Computed values

crystal; space group; system; theory; calculated Eg [eV]
Mo4 S1 Te7; P3m1; -1% uniaxial strain along [0001]; r2SCAN+rVV10; 0.00
Ti2CoAl3; P4/mmm; on the lattice of Mn2CoAl3; r2SCAN; 0.00
Cd2 Zr1; Fddd; -; HSE06; 0.00
Al3 Nb1 Ru4; Pmmm; -; HSE06; 0.00